Calculated properties

According to PBE, the (101) face of tetragonal tungsten silicide (space group I4/mmm, No. 139) (12.0-Å-thick slab) has a density of electronic states g(E) within roughly 0.2 eV on either side of the Fermi level of 0.433 states/eV per atom.
At the BLYP level, a neutral Ge vacancy in GeSi3O8 (space group P2/m) (72-atom cell) (remark: doubtful: the moment doesn't fit the electron count, so bands are partly filled on this k-mesh) shows a net spin magnetisation per cell of 2.707 μB and a largest on-site spin moment of 0.281 μB.